Calculated properties

Hf3CN in R3m
functional: PBEsol
bulk modulus: 194 GPa